DFT (r2SCAN) gives the 12 O atoms (those within 4 Å of the defect) at an O vacancy (charge +2; the missing O was bonded to 1 In, 1 Ga and 2 Zn; nearest metals Zn at 2.2 Å, Zn at 2.4 Å, In at 2.4 Å, Ga at 3.0 Å and In at 3.6 Å) in InGaZnO₄ with an amorphous structure (remark: not checked against measurements; a learned potential made the glass; includes a lasting rearrangement of the glass; without the cell's charged background, about 0.2 eV higher per unit of positive charge) an initial-state contribution to the mean oxygen 1s binding-energy shift from the same atoms in the absence of the defect of 0.05 eV.